Computed values

## chalcopyrite MgSnAs2 (space group I-42d)
ensemble Monte Carlo (on r2SCAN's valleys corrected by HSE06) results
drop in electron drift velocity from its peak to its value at twice the peak field at 600 K: 33 %
peak electron drift velocity at 600 K: 1.16 10⁷ cm/s
field strength at which the electron drift velocity rises to 90% of its maximum (T = 600 K): 8.3 kV/cm
Monte Carlo electron mobility along the field at 600 K: 1500 cm2/V·s
electron peak-velocity field at 600 K: 12 kV/cm
average energy per electron at 600 K in an electric field of 100 kV/cm: 0.656 eV

## Er4Sb3Te (space group Pmmm)
r2SCAN+D4, from the optical spectrum results
Drude plasma frequency: 3.67 eV

## D022 HfGa3 (space group I4/mmm)
r2SCAN results
room-temperature resistivity: 11.6 uOhm cm

## rosiaite-type CaSb2O6
HSE06 results
calculated smallest direct band-gap energy E_g,dir: 5.10 eV